4H-SiC (P6₃mc, #186), substitutional N on the C site adjacent to substitutional Cl on the C site, 4H polytype, charge 0, on the C site with 4 Si at 1.88 to 1.90 Å, atom: Cl with 4 Si at 2.18 to 2.69 Å and 1 N at 2.80 Å, part of the defect | HSE06 ΔSCF on r2SCAN geometries (remark: such values missed their lab check, which had only other elements) | Cl 2p core-level shift with respect to Cl_C in the +3 charge state: -2.14 eV